DFT results

cubic KMnC₃N₃ (Fm3̄m, cubic) by DFT-LDA => net spin moment 0.12 Bohr magnetons per atom